At the PET-OMat-S (machine-learned potential) level, WO3 (Pm-3m) (+0.5% biaxial strain in the (001) plane) shows a lowest Γ-point phonon frequency excluding acoustic modes (imaginary reported as negative) of -28.36 cm^-1. According to Stillinger-Weber (force field), a sheet of WSTe (+1% biaxial strain in its plane) has an energy relative to the unstrained structure of 2.293 meV per atom and a mean in-plane 2D stress (positive = tensile) of 1.111 N/m. At the PET-MAD-S 1.6 (machine-learned potential) level, Ga₂ZnSe₄ (Ama2, no. 40) (-0.5% biaxial strain parallel to (001)) shows a V/N of 24.2 Å3/atom. At the PBE+D3 level, Al₃In₃PAs₅ (P3m1, no. 156) (+3% biaxial strain parallel to (0001)) shows a calculated min. direct gap of 0.533 eV. At the revTPSS level, AlNi₆Au (P4/mmm, no. 123) shows an electronic DOS in a window of about ±0.2 eV centered on the Fermi energy of 1.024 states/eV per atom, a spin polarization near E_F of -50.77 % and a largest local spin magnetic moment μ_spin of 0.416 μ_B. At the PBE+U level, V₂Cs₂OF₁₀ (P2/c, no. 13) shows a ΔE_f of -2.99 eV/atom. At the GGA-PBEsol level, alpha-CaGe₂ shows a V/N of 23.0 Å3/atom. At the DFT-LDA level, Al₇Ni₅Co₂ (P2/m, no. 10) (+2.4% biaxial strain parallel to (010)) shows a V/N of 11.6 Å3/atom. At the GGA-PBEsol level, ordered In₀.₂Al₀.₈Sb (R3m, no. 160) (lattice fixed to that of InGa₄Sb₅) shows a mean NN distance of 2.665 Å and a mean distance between the aluminum site and the 4 closest atoms of 2.667 Å. According to GGA-PBE, a two-dimensional structure of GeSc₂Se₂Te₂ (remark: doubtful) has an electron affinity of 5.75 eV. At the LDA (VWN)+SOC level, LiBi (P4/mmm) (+0.8% uniaxial strain along [100]) shows an electronic DOS in a window of about ±0.2 eV centered on the Fermi energy of 0.327 states/eV per atom and a ⟨v_F⟩ of 11.35 10⁵ m/s. According to GGA-PBEsol, W2MoN3 (P-6m2) has an elastic stiffness constant C33 of 730.2 GPa and an elastic stiffness constant C44 of 105.9 GPa. According to LAK, ScAlGeO (R-3m) (remark: doubtful: it includes the strain energy of another functional's geometry) has a ΔE_f of -1.55 eV/atom. At the MACE-MPA-0 (machine-learned potential) level, NiCoSi₂ (Pmn2₁, no. 31) shows a V/N of 11.8 Å3/atom. According to GGA-PBEsol, a two-dimensional structure of ordered NbS₀.₅Se₁.₅ has an electronic DOS in a window of about ±0.2 eV centered on the Fermi energy of 0.794 states/eV per atom. At the PBE+U level, NiMn₂Cs₃O₆ (P1, no. 1) shows a net spin moment of 0.25 μB per atom.